We ran rev-vdW-DF2//r²SCAN+rVV10 on Pt(MeCp)Me3 adsorbed on a free monolayer of WSe2 (non-dissociative adsorption, θ = 0.66 nm⁻²) (remark: not checked against measurements) and found that its adsorption energy (negative if bound) is -0.52 eV.
We ran rev-vdW-DF2 on Al(CH2CHCH2)I2 on Al-terminated Ni2Al3(10-11) (remark: this method missed its lab check) and found that its adsorption energy E_ads (negative = bound) is -3.30 eV and its formation energy relative to Al(s), CH4(g), HI(g) and H2(g) is -1.84 eV.
When SiMe3(NMe2) adsorbed on β-Si3N4(10-10) with 4.5 NH2 and 4.5 NH per nm² (non-dissociative adsorption, θ = 0.76 nm⁻²) is calculated with ωB97M-V//r²SCAN+rVV10 (remark: not checked against measurements), the adsorption energy (negative if bound) is -0.78 eV.
We ran optB88-vdW//rev-vdW-DF2 on NH3 on C2H5-precovered Ru(0001) (5.9 C2H5/nm²) (A = 1.02 nm²) (remark: the same calculation in rev-vdW-DF2 missed its lab check on clean surfaces) and found that its adsorption energy E_ads (negative = bound) is -0.47 eV and its change in adsorbate binding energy from the clean surface (positive = weakened, negative = strengthened) is 0.70 eV.
We ran RPBE//rev-vdW-DF2 on IrF6* on Al/Ir-terminated IrAl(110) precovered with 3.9 C2H5/nm² (A = 1.02 nm²) (remark: the same calculation in rev-vdW-DF2 missed its lab check on clean surfaces) and found that its adsorption energy E_ads (negative = bound) is -2.52 eV.
We ran rev-vdW-DF2 on (CH3)3CNH2 on CH2CHCH2-precovered Ir(111) (2.9 CH2CHCH2/nm²) (A = 1.03 nm²) (remark: this method missed its lab check on clean surfaces) and found that its adsorption energy E_ads (negative = bound) is -1.14 eV and its change in adsorbate binding energy from the clean surface (positive = weakened, negative = strengthened) is 0.43 eV.
When Si2Cl6_ad on the Si termination of tetragonal MoSi2(112) already bearing Br adatoms at an areal density of 4.8 nm⁻² (A = 1.24 nm²) is calculated with rev-vdW-DF2 (remark: this method missed its lab check on clean surfaces), the adsorption energy E_ads (negative = bound) is -0.38 eV and the change in adsorbate binding energy from the clean surface (positive = weakened, negative = strengthened) is 0.20 eV.
When SiH4* on Si-terminated RhSi(011) (MnP prototype, b < a < c) at a preadsorbed F coverage of 10.1 nm⁻² (A = 1.58 nm²) is calculated with RPBE//rev-vdW-DF2 (remark: the same calculation in rev-vdW-DF2 missed its lab check on clean surfaces; the surface itself rearranges; the layer rearranges into a lower form than its reference; an adsorbed state may be short-lived; it may split as it lands; may include a further rebuilding of the surface), the adsorption energy E_ads (negative = bound) is 0.15 eV.
We ran rev-vdW-DF2 on Ru(acac)2(CO)2 adsorbed on Al-terminated RuAl(100) precovered with 1.9 acac per nm² (1.61 nm² cell, acac: acetylacetonate) (remark: this method missed its lab check on clean surfaces; an adsorbed state may be short-lived) and found that its adsorption energy E_ads (negative = bound) is -3.86 eV and its change in adsorbate binding energy from the clean surface (positive = weakened, negative = strengthened) is 0.65 eV.
When MoO2I2 on CO-precovered Mo(110) (10.7 CO/nm²) (A = 1.12 nm²) is calculated with r²SCAN+rVV10//rev-vdW-DF2 (remark: the same calculation in rev-vdW-DF2 missed its lab check on clean surfaces; the layer rearranges into a higher form than its reference, and a lower one may exist), the adsorption energy E_ads (negative = bound) is -2.41 eV.
We ran vdW-DF2 on aniline adsorbed on bare ZrN(100) (coverage 0.73 per nm², intact) (remark: the same calculation in r2SCAN+rVV10 missed its lab check) and found that its adsorption energy (negative if bound) is -1.18 eV.
We ran rev-vdW-DF2 on W(NtBu)2(NMe2)2 adsorbed on bare Ta(110) (non-dissociative adsorption, θ = 0.81 nm⁻²) (remark: the same calculation in r2SCAN+rVV10 missed its lab check; at best metastable, as a reacted form is lower in r2SCAN+rVV10) and found that its adsorption energy (negative if bound) is -4.33 eV.
We ran r²SCAN+rVV10//rev-vdW-DF2 on Si2H6* on Si-terminated CoSi2(111) at a preadsorbed Cp coverage of 2.7 nm⁻² (A = 1.49 nm²) (remark: the same calculation in rev-vdW-DF2 missed its lab check on clean surfaces; the search may have missed a lower arrangement of the layer) and found that its adsorption energy E_ads (negative = bound) is -0.36 eV.
When ZnEt2 adsorbed on bare zinc-blende ZnS(110) (non-dissociative adsorption, θ = 0.82 nm⁻²) is calculated with rev-vdW-DF2//r²SCAN+rVV10 (remark: the same calculation in r2SCAN+rVV10 missed its lab check), the adsorption energy (negative if bound) is -0.73 eV.
When Sc(N(CH3)2)3 adsorbed on Al/Sc-terminated Al3Sc(111) precovered with 6.9 CH3 per nm² (A = 2.03 nm²) is calculated with RPBE//rev-vdW-DF2 (remark: the same calculation in rev-vdW-DF2 missed its lab check on clean surfaces), the adsorption energy E_ads (negative = bound) is 0.24 eV.
When CH3C(CH2)OH on the (110) surface of tungsten is calculated with optB88-vdW//rev-vdW-DF2 (remark: the same calculation in rev-vdW-DF2 missed its lab check), the adsorption energy E_ads (negative = bound) is -1.93 eV and the formation energy E_f with respect to gaseous CH4, H2O and H2 is 1.38 eV.